When CoAlCr2N4 (R-3m) is calculated with DFT-r2SCAN, the mass density is 6.02 g/cm³, the decomposition energy (negative if stable) is 139 meV atom⁻¹ and the cohesive energy is 5.01 eV per atom.

We ran PBEsol+DMFT at 600 K with a fixed double counting, paramagnetic on tetragonal Fe$_3$Co$_4$Al (P4/mbm) (double counting: fixed, kelvin: 600) and found that its DMFT-calculated electronic gap of the paramagnet is 0.0 eV, its max. long-lived local moment m$_z$ (DMFT, PM phase) is 2.50 μB and its largest instantaneous local magnetic moment along one axis from DMFT is 2.71 μB.

When tetragonal CoBe$_3$O (P-4m2) (spin-restricted) is calculated with DFT-r2SCAN, the formation enthalpy is -1.0 eV per atom.

When tetragonal ThMn$_2$GaSi (I4mm) is calculated with DFT-r2SCAN, the maximum local magnetic moment is 3.56 μB, the saturation magnetic polarisation J$_s$ is 0.00 T, the magnitude of the spin polarisation P at the Fermi energy is 0.00 % and the energetic preference for ferromagnetism over the lowest-lying alternative ordering is -86 meV per magnetic atom.

We ran DFT-r2SCAN on orthorhombic Be$_4$O$_2$(CON$_2$) (Amm2) and found that its formation enthalpy is -1.9 eV per atom.

We ran r2SCAN+U on orthorhombic Li$_2$MgO$_2$ (Ibca) (spin-restricted) and found that its formation enthalpy is -2.4 eV per atom.

When Zn4SiN4 (Pc) is calculated with DFT-r2SCAN, the magnetic moment per atom is 0.0 μ_B/atom.

We ran DFT-r2SCAN on monoclinic Bi$_2$Mn$_4$O$_9$ (C2/c) and found that its K$_0$ is 150 GPa.